Computed values

SiTe2 [P21/c] by hybrid DFT (HSE06) → calculated least direct gap 1.83 eV, calculated band gap with spin-orbit coupling 1.15 eV
BaSr2O3 [Immm] by AFQMC on the volume (with the RPA's size correction) → volume by AFQMC 18.44 Å³ per atom, correction by AFQMC to the volume -0.5 %, bulk modulus by AFQMC 85.9 GPa
TlSrF5 [C2/c] by DFT (r2SCAN) → bulk modulus 86 GPa
Li3MnSbO6 [C2] by r2SCAN+U → volume 9.8 Å³ per atom